We ran hybrid DFT (HSE06) on C on O's site with added H near the interface of amorphous SiO2 on amorphous InGaZnO4 (model 2) (1.7 Å from interface 1 on the amorphous SiO2 side) (remark: one site in one model; a metastable level; the passivant doesn't stay bonded at the defect; includes a wider rearrangement of the stack; an unsure charge correction; this method missed its lab check) and found that its transition level above valence band of amorphous InGaZnO4 (+4/+3) is 2.02 eV.

We ran DFT (r2SCAN) on 2H-CdSe (P6₃mc) doped with I at 6.25% of the Se sites (1.1×10²¹ I per cm³) (ordered neutral dopants, r2SCAN+rVV10 lattice parameters of the pristine host, spin-orbit coupling neglected) (remark: not checked against measurements) and found that its shift of the valence band edge on doping (aligned at the host's cores) is -0.044 eV, its spectral weight kept by the valence band edge is 89 %, its share of the valence band edge on I is 0.9 %, its shift of the conduction band edge on doping (aligned at the host's cores) is -0.054 eV, its spectral weight kept by the conduction band edge is 98 % and its share of the conduction band edge on I is 1.5 %.

We ran DFT (PBEsol) on 8-formula-unit perovskite SrHfO3 supercell with 1 La_Sr and 1 K_Sr (most stable of the arrangements considered, mechanically free, symmetry Pm, pseudocubic a, b, c from shortest to longest) (remark: not checked against measurements; includes local shifts around the defects) and found that its mean polar displacement of Hf along a is 0.000 Å, its mean polar displacement of Hf along b is 0.008 Å, its mean polar displacement of Hf along c is 0.016 Å and its ionic polarization from formal charges is 4.2 μC/cm².

We ran r2SCAN + Kubo-Greenwood on PBEsol geometries on randomly distributed substitutional As on Al sites in Al [Fm-3m, #225] (2.9 defects per 100 lattice sites, static lattice, directionally averaged) and found that its residual resistivity is 5.3 μΩ cm and its residual resistivity per defect concentration is 1.8 μΩ cm per % of sites.